| Formula | Space group | System | Functional | Remark | Result |
|---|---|---|---|---|---|
| Ga4PN3 | No. 215 | cell parameters taken from Al4PN3 | PBEsol | - | average distance from each atom to its closest neighbor 1.994 Å; average distance from the Ga site to its 4 nearest neighbors 2.021 Å |
| CdSnMgO3 | No. 25 | - | PET-OMat-S (machine-learned potential) | - | V/N 18.2 A^3/atom |
| CdZnSeTe | R3m | +2.4% biaxial strain in the (10-10) plane | LDA | - | lowest zone-center optical phonon frequency (negative if imaginary) 37.75 cm⁻¹ |
| ScGaAl2O6 | No. 146 | - | HSE06 | - | theoretical bandgap 5.96 eV |
| TiGe3O8 | No. 12 | biaxially strained by +2% in the (010) plane | r²SCAN | - | theoretical minimum direct band gap 2.481 eV |
| Cd4Se3Te | No. 156 | - | PBEsol+D3(BJ) | - | V/N 28.5 A^3/atom |
| NbSiC2 | No. 186 | - | r²SCAN | - | lowest zone-center optical phonon frequency (negative if imaginary) 91.09 cm⁻¹ |
| Na3BiSbCl9 | No. 156 | - | PBE | - | E_form -1.25 eV/atom |
| W3MoTe8 | Pm | -2% uniaxial strain along [100] | PBE+D3(BJ) | - | V/N 24.5 A^3/atom |
| rock-salt titanium(IV) carbide | - | biaxially strained by +2% in the (111) plane | PBE | doubtful | average electron speed at the Fermi level 5.217 10⁵ m/s |
| Ge3P4 | No. 159 | - | r²SCAN | - | V/N 22.0 A^3/atom |
| LiMg14Sn | Amm2 | - | PBE | doubtful: it includes the strain energy of another functional's geometry | E_form -0.04 eV/atom |
| yttrium tribromide | No. 221 | - | HSE06 | - | theoretical minimum direct band gap 4.716 eV |
| Ca2SnSb | No. 38 | - | PET-OMAD-S (machine-learned potential) | - | V/N 28.8 A^3/atom |
| K2CuGaH6 | No. 225 | P = 3 GPa | PBEsol | - | V/N 10.1 A^3/atom |
| SnSi7 | No. 156 | uniaxially strained by +1.2% along [0001] | MACE-MPA-0 (machine-learned potential) | - | V/N 22.4 A^3/atom |